First-principles data

Calculations on the 151Eu Mössbauer spectrum of EuPd2P2 in I4/mmm with r²SCAN yield a δ(Eu) relative to EuF3 of -8.7 mm/s, a Mössbauer quadrupole coupling of europium of -2.81 mm/s, an EFG tensor eigenvalue Vzz for Eu of -2.24 ×10²¹ V/m² and an asymmetry parameter of the electric field gradient at Eu of 0.19. With r²SCAN+rVV10, we obtain for the 151Eu Mössbauer spectrum of Sr2Eu2SbAsO in I4mm a δ(Eu) relative to EuF3 of -8.9 mm/s, a Mössbauer quadrupole coupling of europium of -31.96 mm/s, an EFG tensor eigenvalue Vzz for Eu of -25.4 ×10²¹ V/m² and an asymmetry parameter of the electric field gradient at Eu of 0.16. With r²SCAN+rVV10, we obtain for the 151Eu Mössbauer spectrum of EuAl2Se4 in Cccm a δ(Eu) relative to EuF3 of -14.0 mm/s, a Mössbauer quadrupole coupling of europium of 7.47 mm/s, an EFG tensor eigenvalue Vzz for Eu of 5.94 ×10²¹ V/m² and an asymmetry parameter of the electric field gradient at Eu of 0.49. Calculations on the 151Eu Mössbauer spectrum of Eu3MnAlS7 in P63 with r²SCAN yield a δ(Eu) relative to EuF3 of -6.3 mm/s. With r²SCAN, we obtain for the 151Eu Mössbauer spectrum of EuNi2Ge2 in I4/mmm a δ(Eu) relative to EuF3 of -7.6 mm/s, a Mössbauer quadrupole coupling of europium of -4.05 mm/s, an EFG tensor eigenvalue Vzz for Eu of -3.22 ×10²¹ V/m² and an asymmetry parameter of the electric field gradient at Eu of 0.04. Calculations on the 151Eu Mössbauer spectrum of EuFe2P2 in I4/mmm with r²SCAN yield a δ(Eu) relative to EuF3 of -10.1 mm/s, a Mössbauer quadrupole coupling of europium of -5.55 mm/s, an EFG tensor eigenvalue Vzz for Eu of -4.42 ×10²¹ V/m² and an asymmetry parameter of the electric field gradient at Eu of 0.29. Calculations on the 151Eu Mössbauer spectrum of C8H8EuNO9 in P-1 with r²SCAN+rVV10 yield a δ(Eu) relative to EuF3 of 0.7 mm/s. With r²SCAN, we obtain for the 151Eu Mössbauer spectrum of LiEuUF8 in I-4 a δ(Eu) relative to EuF3 of -3.1 mm/s.